WC run on BaCuF4 (P4/mbm) finished: magnetization M = 0.17 μ_B/atom
TM run on Co7In (Fm-3m, #225) finished: magnetization M = 1.38 μ_B/atom
hybrid DFT (HSE06) run on Hf2MnN (Cmcm, #63) finished: magnetization M = 0.96 μ_B/atom
DFT (PBEsol) run on Rb2VI3F (Immm) finished: magnetization M = 0.43 μ_B/atom
DFT (PBEsol) run on Hf2ZrCrN2 (Amm2, #38) finished: magnetization M = 0.13 μ_B/atom
DFT (r2SCAN) run on CoAuAg2 (R3m, #160), on the lattice of PtAuAg2 finished: magnetization M = 0.51 μ_B/atom
DFT (r2SCAN) run on TaMnRu2 (P4/mmm, #123) finished: magnetization M = 0.99 μ_B/atom
WC run on NbMo2In9 (Fmmm, #69) finished: magnetization M = 0.13 μ_B/atom
LAK run on Ti3Zn2Ge (P4/mmm, #123) finished: magnetization M = 0.47 μ_B/atom
DFT (PBEsol) run on LiFeTi2O6 (R3, #146) (remark: not the ground state) finished: magnetization M = 0.50 μ_B/atom
revTPSS run on Ti2Cu3Ga (P4/mmm, #123) finished: magnetization M = 0.20 μ_B/atom
hybrid DFT (HSE06) run on MnRh (Pm-3m), +2.4% biaxial strain in the (110) plane, other dimensions held finished: magnetization M = 2.53 μ_B/atom